| Formula | Symmetry | Case | Method | Remark | Result |
|---|---|---|---|---|---|
| Ir2PtNiSi4 | Pm | +2.4% uniaxial strain along [100], other dimensions held | DFT (PBE) | - | D(E) averaged from about 0.2 eV below to about 0.2 eV above E$_F$ 0.272 states/eV per atom; elastic strain energy 8.846 meV/atom; uniaxial normal stress (compression negative) 8.028 GPa |
| VSnSe$_4$ | - | sheet, uniaxial ΔL/L$_0$ = +1% along the in-plane direction orthogonal to a shortest lattice vector | DFT (PBEsol) | doubtful | spin polarisation near the Fermi level 31.69 %; largest atomic spin magnetic moment 0.621 Bohr magnetons |
| Zr$_4$GeO$_{10}$ | Immm | - | r2SCAN+D3(BJ)-ATM | doubtful | electron effective mass 1.12 m_e |
| ordered In$_{0.25}$Ga$_{0.25}$Al$_{0.5}$N | P$\bar{4}$2m | +1% biaxial strain in (001), no Poisson relaxation | r2SCAN+D3(BJ) | - | computed band gap E$_g$ 2.33 eV |